SrLaO4 (space group Cm) (+2.25% biaxial strain in the (100) plane) was studied in r2SCAN (remark: doubtful: two programs disagree under PBEsol), where its distance from oxygen to the closest atom in its first coordination shell equals 1.368 angstrom.
Y2AlInO6 (space group Cm) was studied in HSE06, where its distance from oxygen to the closest atom in its first coordination shell equals 1.845 angstrom and its largest O–ligand distance in the first coordination shell equals 2.314 angstrom.